Calculations on BaNbSbO6 (P312) with r2SCAN meta-GGA yield a shear modulus of 38 GPa and a modulus of elasticity of 100 GPa.
With r2SCAN meta-GGA, we obtain for KNbO2 (P63/mmc) a shear modulus of 88 GPa and a modulus of elasticity of 221 GPa.
With r²SCAN+U, we obtain for the cadmium manganese oxide Cd$_{5}$Mn$_{2}$O$_{8}$ (#71) a shear modulus of 52 GPa and a modulus of elasticity of 139 GPa.
With r2SCAN meta-GGA, we obtain for the lithium hafnium nitride LiHf$_{3}$N$_{4}$ (#221) a shear modulus of 194 GPa and a modulus of elasticity of 464 GPa.
With r2SCAN meta-GGA, we obtain for KBa$_{6}$GdZr$_{2}$Ti$_{6}$O$_{24}$ (#8) a shear modulus of 69 GPa and a modulus of elasticity of 176 GPa.
With GGA-PBEsol, we obtain for Ta35WN18 (Cm) a shear modulus of 157 GPa and a modulus of elasticity of 402 GPa.
With r²SCAN+rVV10, we obtain for LiZnBe$_{2}$AlS$_{5}$ (#36) a shear modulus of 33 GPa and a modulus of elasticity of 85 GPa.
Calculations on La3ZnGaSeS6 (P63) with r²SCAN+rVV10 yield a shear modulus of 30 GPa and a modulus of elasticity of 78 GPa.